Within PBEsol, a sheet of MoSe2 is found to have an electron affinity (EA) of 3.79 eV.

A sheet of BiSbTe3 was studied in SCAN, where its electron affinity (EA) equals 4.29 eV.

A sheet of Sb2Se3 (on the lattice of Sb2S3) was studied in LAK, where its electron affinity (EA) equals 3.90 eV.

A sheet of WMoO<sub>6</sub> (+1% biaxial strain in its plane) was studied in HSE06 (remark: doubtful), where its electron affinity (EA) equals 7.18 eV.

A sheet of GeSe (germanium(II) selenide) was studied in PBEsol, where its electron affinity (EA) equals 3.42 eV.

A sheet of WMoSe<sub>4</sub> was studied in r²SCAN, where its electron affinity (EA) equals 5.17 eV.

A sheet of InGaSSe was studied in PBEsol (remark: doubtful), where its electron affinity (EA) equals 3.97 eV.

Within LDA, a sheet of WSeTe (remark: doubtful) is found to have an electron affinity (EA) of 3.40 eV.

A sheet of Al<sub>2</sub>SeS (+1% biaxial strain in its plane) was studied in PBEsol (remark: doubtful), where its electron affinity (EA) equals 4.08 eV.

A sheet of SnGeO<sub>2</sub> (-1.2% uniaxial strain along a shortest lattice vector) was studied in WC, where its electron affinity (EA) equals 2.53 eV.

Within LDA, a sheet of W<sub>2</sub>S<sub>3</sub>Se (+4% uniaxial strain along a shortest lattice vector, other dimensions held) (remark: doubtful) is found to have an electron affinity (EA) of 4.04 eV.

A sheet of MoSeTe (+1.2% biaxial strain in its plane) was studied in PBEsol (remark: doubtful), where its electron affinity (EA) equals 4.29 eV.

A sheet of MoCl<sub>3</sub> (molybdenum(III) chloride) was studied in PBEsol (remark: not the ground state), where its electron affinity (EA) equals 4.82 eV.

Within r²SCAN, a sheet of Tl<sub>2</sub>O (dithallium oxide) is found to have an electron affinity (EA) of 3.75 eV.

A sheet of GeSe<sub>2</sub> (germanium(IV) selenide) (+1.6% biaxial strain in its plane) was studied in HSE06, where its electron affinity (EA) equals 5.64 eV.

A sheet of AuAlSe<sub>2</sub> was studied in LDA (remark: doubtful), where its electron affinity (EA) equals 4.43 eV.

A sheet of CdZnF4 (+1.2% uniaxial strain along a shortest lattice vector) was studied in PBE+SOC, where its electron affinity (EA) equals 4.68 eV.

Within LDA, a sheet of TiBr<sub>2</sub> (titanium(II) bromide) (on the lattice of ZrBr2) is found to have an electron affinity (EA) of 4.28 eV.

Within PBEsol, a sheet of SnZnTe<sub>2</sub> (remark: doubtful) is found to have an electron affinity (EA) of 4.05 eV.

A sheet of InGaS<sub>2</sub> was studied in r²SCAN (remark: doubtful), where its electron affinity (EA) equals 4.06 eV.

A sheet of ZrBr2 was studied in PBEsol, where its electron affinity (EA) equals 3.71 eV.

A sheet of Sb2SeTe2 (-0.5% biaxial strain in its plane) was studied in PBEsol (remark: doubtful), where its electron affinity (EA) equals 4.57 eV.

Within PBE, a sheet of BiSb5Te9 is found to have an electron affinity (EA) of 4.40 eV.

A sheet of GaSe (gallium monoselenide) (on the lattice of GaS) was studied in RPBE+D3+SOC, where its electron affinity (EA) equals 3.38 eV.

A sheet of WMoTe<sub>4</sub> was studied in r²SCAN, where its electron affinity (EA) equals 3.84 eV.

Within LDA, a sheet of BiSbSe<sub>2</sub>Te is found to have an electron affinity (EA) of 4.94 eV.

Within PBEsol, a sheet of InGaSe<sub>2</sub> (remark: doubtful) is found to have an electron affinity (EA) of 4.39 eV.

Within PBE, a sheet of Ge<sub>4</sub>S<sub>5</sub>Se<sub>3</sub> (on the lattice of Sn4S5Se3) (remark: doubtful) is found to have an electron affinity (EA) of 5.68 eV.

A sheet of AlNbAs<sub>2</sub>Br<sub>2</sub> (-0.8% biaxial strain in its plane) was studied in HSE06@PBE (remark: doubtful), where its electron affinity (EA) equals 4.43 eV.

A sheet of ZnBi<sub>2</sub>Te<sub>4</sub> (+2.4% biaxial strain in its plane) was studied in revPBE, where its electron affinity (EA) equals 4.58 eV.

A sheet of GeSc<sub>2</sub>Te<sub>4</sub> was studied in PBEsol, where its electron affinity (EA) equals 4.56 eV.

A sheet of BiInBr<sub>6</sub> was studied in LDA, where its electron affinity (EA) equals 4.26 eV.